First-principles data

Crystal & Space group & Theory & Formation enthalpy [eV/atom] \\
\hline
HgCeCs2Cl6 & Pmmn, No. 59 & r2SCAN+rVV10 & -2.08 \\
In2Pd4LaCa & P-6m2, No. 187 & r2SCAN & -0.78 \\
SrZnO2 & I-42d & r2SCAN & -2.23 \\
Mn2La2Ge2C & C2/m, No. 12 & r2SCAN & -0.61 \\
PuLiBr3 & P2_1/m, No. 11 & r2SCAN+U & -1.80 \\
PdIr2Mg3Y2La & Amm2, No. 38 & r2SCAN & -0.69 \\
RhSc2Si2 & P4/mbm, No. 127 & r2SCAN & -1.04 \\
TaTiSr2O6 & P4/mmm, No. 123 & r2SCAN+U & -3.38 \\